1. RuSi (space group Pm-3m, no. 221), pure shear stress on the (001) plane in the [100] direction: DFT-r2SCAN (remark: past the first instability in r2SCAN) ε⊥ (normal to the slip plane) at shear strain γ = 35% 8.3 %